First-principles data

BaCuSn2 (Cmcm), (010) surface, ending in half a plane of Ba over Cu by r2SCAN meta-GGA -> work function 1.44 eV
(10-11) Sn5Te6 surface (R-3m), a half layer of Sn termination above Te, Te, Sn, Te and Sn by r2SCAN+rVV10 -> work function 4.53 eV
(0001) Hf5NiSn3 surface (P63/mcm), Hf3Sn3 termination above Hf2Ni by r2SCAN meta-GGA -> work function 4.33 eV
(0001) MnCu4In surface (P63mc), 3 Cu termination above Mn by r2SCAN meta-GGA -> work function 4.73 eV